Formula, Case, Functional, Remark, Result
TiCl4 adsorbed at the bare (10-10) facet of AlN, "coverage 1.08 per nm², intact", r2SCAN+rVV10, "partly dissociated, with a bond stretched by over 18%", net Bader charge on the adsorbate -1.04 e; vacuum level shift on adsorption 0.62 eV
O-precovered Ru(0001) (13.8 O per nm²) with adsorbed CO, 1.02 nm² cell, rev-vdW-DF2, -, net Bader charge on the adsorbate -0.25 e; work function change on adsorption 0.14 eV; highest harmonic wavenumber of the adsorbate 1824 cm-1
Mo(HN(CH3)2)(N(CH3)2)(NH) adsorbed on Mo/N-terminated β-Mo2N(001), -, rev-vdW-DF2, -, net Bader charge on the adsorbate -0.40 e; work function change on adsorption (one adsorbate per 1.08 nm²) -1.51 eV; highest harmonic wavenumber of the adsorbate 3399 cm-1
HfCl4 on the α-cristobalite SiO2(101) facet with 4.9 F atoms per nm², "coverage 0.61 per nm², intact", r2SCAN+rVV10, -, net Bader charge on the adsorbate 0.02 e; vacuum level shift on adsorption 0.26 eV
Si(100)-(2×1) with one OH and one H on each dimer (OH all on the same side of the row) and adsorbed H2Se, "coverage 0.85 per nm², intact", r2SCAN+rVV10, -, net Bader charge on the adsorbate 0.04 e; vacuum level shift on adsorption 0.12 eV
Ge(100)-(2×1) with one OH and one H on each dimer (OH all on the same side of the row) and adsorbed O3, "coverage 0.78 per nm², intact", r2SCAN+rVV10, "at best metastable, as a reacted form is lower in r2SCAN+rVV10; a bond of the surface opens", net Bader charge on the adsorbate -1.36 e; vacuum level shift on adsorption 0.29 eV
MoCl5 adsorbed at the bare (110) facet of NiAl, "coverage 1.08 per nm², intact", r2SCAN+rVV10, -, net Bader charge on the adsorbate -1.92 e; work function change on adsorption 1.19 eV; magnitude of the adsorbate's Hirshfeld spin moment 2.52 μB
CCN(ads) on PtSi(011) (b < a < c setting) with outermost Si layer, -, rev-vdW-DF2, -, net Bader charge on the adsorbate -1.88 e; work function change on adsorption (one adsorbate per 1.58 nm²) 0.46 eV; highest harmonic wavenumber of the adsorbate 1782 cm-1
MoHOF3 adsorbed on Mo(110), -, rev-vdW-DF2, "some starts fell apart, so it may be short-lived", net Bader charge on the adsorbate -1.87 e; work function change on adsorption (one adsorbate per 1.12 nm²) 0.42 eV; highest harmonic wavenumber of the adsorbate 1274 cm-1
"EtCOOH adsorbed on TiN(111), with a full layer of O in the places of the next N, and H on one O in three", "coverage 1.08 per nm², intact", r2SCAN+rVV10, an idealized termination, net Bader charge on the adsorbate -0.01 e; work function change on adsorption 0.03 eV
W adatom bearing a cyclic CCHCHCHCH ligand on W(110), -, rev-vdW-DF2, -, net Bader charge on the adsorbate -1.09 e; work function change on adsorption (one adsorbate per 1.14 nm²) -0.75 eV; highest harmonic wavenumber of the adsorbate 3063 cm-1
BO adsorbed on Si-terminated CoSi2(111), -, rev-vdW-DF2, -, net Bader charge on the adsorbate -0.29 e; work function change on adsorption (one adsorbate per 1.12 nm²) 0.73 eV; highest harmonic wavenumber of the adsorbate 1765 cm-1
Si-terminated tetragonal WSi2(112) with adsorbed cyclo[CH(Si)CHCHCHCH], -, rev-vdW-DF2, "some starts fell apart, so it may be short-lived", net Bader charge on the adsorbate -0.97 e; work function change on adsorption (one adsorbate per 1.24 nm²) -0.50 eV; highest harmonic wavenumber of the adsorbate 3096 cm-1
EtNH2 adsorbed on bare α-Al2O3(0001), "coverage 0.73 per nm², intact", r2SCAN+rVV10, -, net Bader charge on the adsorbate 0.03 e; vacuum level shift on adsorption -0.75 eV
"adsorbed SiHCl3 on clean Pnma NiSi(010), with b the shortest cell edge", "coverage 0.89 per nm², intact", r2SCAN+rVV10, "the thin slab distorts; the surface is metastable, as it has a lower form; at best metastable, as a reacted form is lower in r2SCAN+rVV10", net Bader charge on the adsorbate -1.00 e; work function change on adsorption 0.29 eV
SiN(CH3)2 adsorbed on the Si-terminated HfSi(210) surface (b < c < a), -, rev-vdW-DF2, -, net Bader charge on the adsorbate -0.41 e; work function change on adsorption (one adsorbate per 1.07 nm²) -0.39 eV; highest harmonic wavenumber of the adsorbate 3020 cm-1